First-principles data

Ce$_{3}$AlN (Pm$\bar{3}$m, cubic); r2SCAN (remark: doubtful); enthalpy of formation: -0.88 eV atom⁻¹
cubic BaF$_{2}$ (Fm$\bar{3}$m, cubic); r2SCAN; enthalpy of formation: -4.21 eV atom⁻¹; vs experiment: formation enthalpy = -4.149 eV/atom (fluorite type, 298 K)
SrSbNO2 (Ima2); PBEsol; enthalpy of formation: -1.41 eV atom⁻¹
ordered GaAs$_{0.25}$Sb$_{0.75}$ (Pmm2, orthorhombic); rMS-RPBEl; enthalpy of formation: -0.17 eV atom⁻¹
Ca4AsSeSCl (I-4m2); LDA; enthalpy of formation: -2.04 eV atom⁻¹
ordered CGe$_{0.5}$Si$_{2.5}$ (Pmm2, orthorhombic); PBEsol; enthalpy of formation: 0.19 eV atom⁻¹
Mo$_{6}$CuAg (Pm$\bar{3}$, cubic); PET-OMat-S (machine-learned potential); enthalpy of formation: 0.31 eV atom⁻¹
GaAlPSb (Pmc21); PET-MAD-S 1.6 (machine-learned potential); enthalpy of formation: -0.37 eV atom⁻¹
Rh$_{3}$Sb (P6$_{3}$/mmc, hexagonal); MS-B86bl; enthalpy of formation: -0.26 eV atom⁻¹
CuAgIn$_{2}$S$_{4}$ (I$\bar{4}$, tetragonal); WC; enthalpy of formation: -0.47 eV atom⁻¹
Sc$_{3}$YAlN$_{5}$ (I4mm, tetragonal); r2SCAN; enthalpy of formation: -1.86 eV atom⁻¹
BaRh2Ga3 (P6/mmm); HSE06; enthalpy of formation: -0.65 eV atom⁻¹
tetragonal BeAg2PbS4 (I-4); PBEsol; enthalpy of formation: -0.34 eV atom⁻¹
Cs2HgSiSe4 (I-4); PBEsol; enthalpy of formation: -0.78 eV atom⁻¹
Ti$_{3}$Cu$_{4}$Ge$_{2}$ (P$\bar{6}$2m, hexagonal); MACE-MPA-0 (machine-learned potential); enthalpy of formation: -0.34 eV atom⁻¹
Cs$_{3}$Ag$_{2}$AuCl$_{6}$ (C2/m, monoclinic); PBEsol; enthalpy of formation: -1.17 eV atom⁻¹
TiNiCuSi$_{2}$ (I$\bar{4}$m2, tetragonal); r2SCAN; enthalpy of formation: -0.50 eV atom⁻¹
IrCu$_{2}$Al (F$\bar{4}$3m, cubic); SevenNet-0 (machine-learned potential); enthalpy of formation: -0.30 eV atom⁻¹
HfTiZnGa (I$\bar{4}$m2, tetragonal); PET-MAD-S 1.6 (machine-learned potential); enthalpy of formation: -0.36 eV atom⁻¹
CuPd$_{2}$In$_{3}$ (P4/mmm, tetragonal); rVV10; enthalpy of formation: -0.25 eV atom⁻¹
ScNb$_{2}$Mo (Immm, orthorhombic); HSE06 (remark: doubtful: it includes the strain energy of another functional's geometry); enthalpy of formation: 0.08 eV atom⁻¹
SrMgO$_{2}$ (I4$_{1}$/amd, tetragonal); SevenNet-l3i5 (machine-learned potential); enthalpy of formation: -2.51 eV atom⁻¹
CdPt$_{5}$As (P4/mmm, tetragonal); PBEsol; enthalpy of formation: -0.24 eV atom⁻¹
TiPt$_{4}$Al (Cmmm, orthorhombic); TM (remark: doubtful: it includes the strain energy of another functional's geometry); enthalpy of formation: -0.76 eV atom⁻¹
La$_{6}$N$_{4}$TeS (C2/m, monoclinic); r²SCAN-L (remark: doubtful: it includes the strain energy of another functional's geometry); enthalpy of formation: -1.67 eV atom⁻¹
BaCaO2 (P63/mmc); LDA; enthalpy of formation: -3.27 eV atom⁻¹
Mo$_{4}$IrPt$_{3}$ (Amm2, orthorhombic); PBEsol; enthalpy of formation: -0.37 eV atom⁻¹
ZrIn$_{2}$Ga (I4/mmm, tetragonal); HSE06; enthalpy of formation: -0.40 eV atom⁻¹
Au$_{2}$Al$_{2}$SeTe$_{3}$ (P3m1, trigonal); optB86b-vdW (remark: doubtful: it includes the strain energy of another functional's geometry); enthalpy of formation: -0.12 eV atom⁻¹
InAl$_{3}$AsPSb$_{2}$ (Cm, monoclinic); PET-MAD-S 1.6 (machine-learned potential); enthalpy of formation: -0.35 eV atom⁻¹
LiScIrAs (F$\bar{4}$3m, cubic); MS2; enthalpy of formation: -0.73 eV atom⁻¹
CaMg$_{2}$AsP (P$\bar{3}$m1, trigonal), m/n superlattice, m = 2, n = 2; PBEsol+D3(BJ) (remark: doubtful: it includes the strain energy of another functional's geometry); enthalpy of formation: -0.96 eV atom⁻¹